GGA-PBE run on GaAlSbBi (R3m), Ge substituting for Sb, 1 in 7 finished: cell parameter a = 4.433 Å, mean distance between the dopant and its 4 nearest neighbours = 2.514 Å